[r²SCAN] Cu7Ag (P-6m2), +1.5% biaxial strain in the (10-10) plane, other dimensions held: density of states within about 0.2 eV of the Fermi energy = 0.332 states/eV per atom, elastic strain energy = 4.705 meV/atom, half-trace of the in-plane stress tensor (compression negative) = 4.407 GPa
[r²SCAN] NbTiN (P4/nmm): bulk modulus = 210 GPa